Calculated properties

Sc2InBN4 (R3m, no. 160) was studied in r2SCAN meta-GGA, where its effective mass of electrons equals 0.40 m0.
Within r2SCAN meta-GGA, PtCuPS2 (Cmc21, no. 36) is found to have a unit cell dimension a of 3.684 Å, a b of 15.70 Å, a c-axis length of 5.735 Å, a density ρ of 7.081 g/cm^3 and a nearest-neighbor distance averaged over all atoms of 2.218 Å.
KGaTe2 (I4/mcm, no. 140) was studied in HSE06 hybrid DFT, where its density ρ equals 4.597 g/cm^3, its nearest-neighbor distance averaged over all atoms equals 2.867 Å, its unit cell dimension a equals 8.661 Å, its c-axis length equals 7.011 Å and its avg. distance from K to its 10 NNs equals 3.650 Å.
Co2C (Pnnm) (-1.2% uniaxial strain along [100]) was studied in HSE06 hybrid DFT (remark: without LO-TO splitting), where its maximum zone-center phonon frequency (no LO-TO splitting) equals 669 1/cm.
Within rMGGAC, SiO2 (Ibam) is found to have a calculated band gap E_g of 6.81 eV. Experimentally, SiO2 (amorphous, fused silica) has a band gap of 9.0 eV (298 K).
cinnabar (mercury sulfide) was studied in evGW0@r²SCAN, where its calculated band gap E_g equals 2.51 eV. When HgS (P3221) is measured, the band gap is 2.1 eV (cinnabar (alpha), direct).
Within r2SCAN meta-GGA, silver aluminum selenide (AgAlSe2) (P-4m2, no. 115) is found to have a unit cell dimension a of 3.938 Å, a c-axis length of 6.329 Å, a density ρ of 4.953 g/cm^3 and a nearest-neighbor distance averaged over all atoms of 2.471 Å. In the lab, AgAlSe2 (chalcopyrite, I-42d) shows a density of 5.07 g/cm³ (X-ray).
CuAl4 (R-3m, no. 166) (using the AgAl4 cell parameters) was studied in r2SCAN meta-GGA, where its bulk resistivity at room temperature equals 7.0 μΩ cm.
Within HSE06 hybrid DFT, Si7C (Pm, no. 6) is found to have a mean atomic volume of 17.2 Å3/atom.
Within DFT-LDA, Mg2CdZn3S6 (P3m1, no. 156) (remark: doubtful: it includes the strain energy of another functional's geometry) is found to have a ΔH_f of -0.92 eV per atom.
Within PET-MAD-S 1.6 (machine-learned potential), Rb2Cs2Zn4As3P (Cm) is found to have a G_H of 24.44 GPa, an aggregate Young's modulus Y (VRH) of 59.41 GPa, a highest Γ-point phonon frequency of the simulation cell of 302.0 1/cm, a ΔE_mix vs. P-3m1 RbCsZn2P2 and P-3m1 RbCsZn2As2 of 3.292 meV/atom, a Hill-averaged Poisson ratio of 0.215 and a v_L (polycrystal) of 3.837 km/s.
Within DD-RSH-CAM, Ga2Al3P5 (C2, no. 5) (using the Ga2Al3As5 cell parameters) is found to have a calculated band gap E_g of 2.47 eV.
Cs2KMoBr3F3 (Fmm2, no. 42) was studied in HSE06 hybrid DFT, where its density ρ equals 3.939 g/cm^3, its nearest-neighbor distance averaged over all atoms equals 2.578 Å, its unit cell dimension a equals 9.329 Å, its b equals 11.63 Å, its c-axis length equals 10.85 Å and its mean Br NN distance equals 2.634 Å.
Within SOGGA, BaAu2Sn2 (I4/mmm) (remark: without LO-TO splitting) is found to have a maximum zone-center phonon frequency (no LO-TO splitting) of 147 1/cm.
Ge2Si (P-3m1, no. 164) ((0001) biaxial strain, ε_∥ = +1.5%, ε_⊥ = 0) was studied in r2SCAN meta-GGA, where its energy difference ΔE with respect to the unstrained lattice equals 5.836 meV/atom and its average of the two in-plane principal stresses (tension taken as positive) equals 3.045 GPa.
Within r²SCAN+D3(BJ)-ATM, Na3HF2 (Immm) is found to have a frequency of the lowest Γ-point optical mode (negative values denote imaginary frequencies) of 161.4 1/cm, a relative permittivity ε_r (electronic contribution, averaged over directions) of 2.092 and an orientationally averaged refractive index in the long-wavelength limit of 1.446.
HfRhNiSn (F-43m, no. 216) was studied in HISS, where its mean atomic volume equals 15.9 Å3/atom.
Pb2ZnO2Cl2 (C2/m, no. 12) was studied in r²SCAN+rVV10, where its density ρ equals 7.003 g/cm^3, its nearest-neighbor distance averaged over all atoms equals 2.242 Å, its unit cell dimension a equals 11.46 Å, its b equals 3.786 Å, its c-axis length equals 7.493 Å and its β angle of the conventional unit cell equals 121.8 deg.
scheelite-type zirconium germanate was studied in mBJ, where its calculated band gap E_g equals 5.27 eV.
Within DFT (PBEsol), BaMn2PbGe (Cmcm) (remark: not the ground state) is found to have a bulk modulus K of 44 GPa.
Mn2RuSi (F-43m) was studied in HSE06 hybrid DFT (remark: without LO-TO splitting), where its maximum zone-center phonon frequency (no LO-TO splitting) equals 303 1/cm.
Within MACE-MPA-0 (machine-learned potential), VIr3 (P63/mmc, no. 194) is found to have a ΔH_f of -0.49 eV per atom.
In5As3SO2 (Pmm2, no. 25) (under uniaxial strain of -0.8% in the [100] direction) was studied in r2SCAN meta-GGA (remark: without LO-TO splitting), where its maximum zone-center phonon frequency (no LO-TO splitting) equals 510 1/cm.
BaCuAgGeS3Se (P1, no. 1) (using the SrCuAgGeS3Se cell parameters) was studied in DD-r²SCANH, where its calculated band gap E_g equals 1.74 eV.
Within DFT (PBEsol), Y2TeSe (R3m, no. 160) (under uniaxial strain of -1.5% in the [11-20] direction) is found to have a mean atomic volume of 25.3 Å3/atom.
Within DFT (PBEsol), LuCuGa (P63/mmc, no. 194) is found to have a mean atomic volume of 17.5 Å3/atom.
Hf4InGaN2 (P-6m2, no. 187) was studied in DFT-LDA, where its mean atomic volume equals 15.4 Å3/atom.
Within DFT (PBEsol), NaAlO2 (I-42d) is found to have a mean atomic volume of 12.2 Å3/atom.
Ti3TaNb2W3Al3 (Imm2, no. 44) ((001) in-plane biaxial strain of +1%) was studied in PET-OMat-S+D3(BJ) (machine-learned potential), where its frequency of the lowest Γ-point optical mode (negative values denote imaginary frequencies) equals 66.03 1/cm.
NaAgGa2Te4 (I-4, no. 82) was studied in HSE06 hybrid DFT, where its density ρ equals 4.968 g/cm^3, its nearest-neighbor distance averaged over all atoms equals 2.706 Å, its unit cell dimension a equals 6.658 Å, its c-axis length equals 11.77 Å, its avg. distance from Ag to its 4 NNs equals 2.863 Å and its avg. distance from Na to its 4 NNs equals 2.999 Å.
Within HSE06+D3(BJ), Hf2Ti2SSe7 (P3m1, no. 156) is found to have a calculated minimum direct band gap of 0.666 eV.
VGaF6 (R-3, no. 148) ((0001) in-plane biaxial strain of +2.25%) was studied in SevenNet-l3i5 (machine-learned potential) (remark: without LO-TO splitting), where its maximum zone-center phonon frequency (no LO-TO splitting) equals 646 1/cm.